Computed values

ordered KBaAs0.5P0.5 (#115); PBEsol+SOC (remark: doubtful); harmonic mean of the directional hole effective masses: 1.278 m_0
Mg2Cd4ZnSe7 (R3m); r²SCAN (remark: without LO-TO splitting); top zone-centre optical mode: 321 cm^-1
Ti2TaSn (#123); r²SCAN; DOS within ~0.2 eV of EF: 0.631 states/eV per atom; average electron speed at the Fermi level: 3.850 10⁵ m/s; ħω_p (directional average): 3.926 eV; intraband plasma frequency ωp (E ∥ ab): 3.957 eV; unscreened plasma frequency along c: 3.865 eV; ⟨ρλ⟩ (orientational average): 13.90 10⁻¹⁶ Ω m²
Mg2PtSi (P63/mmc); GGA-PBEsol; formation energy per atom: -0.6 eV/atom